DFT results

1. CaZrO3 (I4/mcm): PBE ΔEf -3.26 eV atom⁻¹; vs observed: CaZrO3 (Pnma): formation enthalpy = -1766.9 kJ/mol (298 K)